{"formula": "ordered Sr₀.₅Ca₀.₅MgCu₂", "sg": "P4/mmm", "case": "uniaxially strained by -1% along [100]", "xc": "PET-OMAD-S (machine-learned potential)", "energy relative to the unstrained structure [meV/atom]": 0.208, "uniaxial stress (+ tensile, − compressive) [GPa]": -0.324}
{"formula": "CdSnSeTe", "case": "two-dimensional structure, biaxial strain ε∥ = +1%", "xc": "LDA", "energy relative to the unstrained structure [meV/atom]": 0.657, "average in-plane stress σ2D (+ tensile, − compressive) [N/m]": 0.396}
{"formula": "Be3Hg3SeTe5", "sg": "P3m1", "case": "+2% uniaxial strain along [0001]", "xc": "r²SCAN", "energy relative to the unstrained structure [meV/atom]": 3.082, "uniaxial stress (+ tensile, − compressive) [GPa]": 1.835}
{"formula": "MoB-type tungsten monoboride", "case": "uniaxial ε_[100] = +4.5%, ε⊥ = 0", "xc": "CHGNet 0.3.0 (machine-learned potential)", "energy relative to the unstrained structure [meV/atom]": 18.08, "uniaxial stress (+ tensile, − compressive) [GPa]": 11.66}